DFT results

crystal & space group & method & remark & formation enthalpy [eV per atom] & experiment \\
\hline
hexagonal WC & No. 187 & DFT-LDA & - & -0.24 & formation enthalpy -40.54 kJ/mol (298 K) \\
Co1 Pt1 W6 & No. 200 & PET-OMat-S (machine-learned potential) & - & 0.11 & - \\
rock-salt TaC & - & MS2 & - & -0.59 & formation enthalpy -34 kcal/mol (298 K) \\
I1 Na1 & No. 65 & DFT-LDA & doubtful: it includes the strain energy of another functional's geometry & -1.41 & I1 Na1 (Fm-3m): formation enthalpy -69.08 kcal/mol \\